orthorhombic SnSiO4 (#20) | HSE06 | calculated max. energy gap near E_F 4.734 eV | calculated E_gap (HOMO-LUMO) 4.734 eV
trigonal Ge5SiC2 (#156) | PBEsol | unit cell dimension a 3.580 Å | lattice parameter c 12.05 Å